| formula | space group | functional | remark | K/G | longitudinal sound velocity [km/s] | transverse sound velocity [km/s] | Debye sound velocity v_D [km/s] | Debye temperature T_D [K] | minimum lattice thermal conductivity [W/m-K] | measured |
|---|---|---|---|---|---|---|---|---|---|---|
| Tm3Ni6Si2 | Im-3m | DFT (r2SCAN) | metallic, and in good metals electrons carry most of the heat | 1.71 | 5.08 | 2.91 | 3.23 | 394 | 1.0 | - |
| RhF4 | Fdd2 | DFT (r2SCAN) | - | 1.83 | 3.82 | 2.15 | 2.39 | 306 | 0.84 | - |
| Sr2PdZnN | P21/m | DFT (r2SCAN) | metallic, and in good metals electrons carry most of the heat | 2.83 | 3.73 | 1.83 | 2.05 | 217 | 0.52 | - |
| MgZrIn | No. 194 | DFT (r2SCAN) | metallic, and in good metals electrons carry most of the heat | 1.36 | 5.26 | 3.20 | 3.54 | 378 | 0.84 | - |
| Ti3Mn2Fe | No. 123 | DFT (r2SCAN) | metallic, and in good metals electrons carry most of the heat | 1.00 | 4.98 | 3.26 | 3.58 | 446 | 1.1 | - |
| Gd2Zn(SO4)2(TeO3)2 | No. 2 | DFT (r2SCAN) | - | 1.72 | 4.07 | 2.33 | 2.59 | 320 | 0.84 | - |
| ordered MgSe0.5S0.5 | No. 115 | DFT (r2SCAN) | - | 2.81 | 5.44 | 2.67 | 3.00 | 308 | 0.71 | - |
| BaO | No. 176 | r²SCAN+rVV10 | - | 6.00 | 3.33 | 1.23 | 1.40 | 132 | 0.32 | BaO (Fm-3m): Debye temperature 320 K; BaO (rock salt, Fm-3m): longitudinal speed of sound 4.523 km/s (298 K, adiabatic, Hill average of single-crystal constants, ultrasonic pulse), transverse speed of sound 2.473 km/s (280 K, adiabatic, Hill average of single-crystal constants, ultrasonic pulse) |
| C16H17N | No. 4 | r²SCAN+rVV10 | - | 2.32 | 3.62 | 1.89 | 2.12 | 302 | 0.95 | - |
| ZrTiRh | No. 74 | DFT (r2SCAN) | metallic, and in good metals electrons carry most of the heat | 2.28 | 5.78 | 3.04 | 3.40 | 390 | 0.98 | - |
| La2InN | No. 63 | DFT (r2SCAN) | metallic, and in good metals electrons carry most of the heat | 2.19 | 4.05 | 2.16 | 2.41 | 247 | 0.55 | - |
| In3TaO7 | No. 2 | DFT (r2SCAN) | - | 2.73 | 5.66 | 2.81 | 3.15 | 406 | 1.2 | - |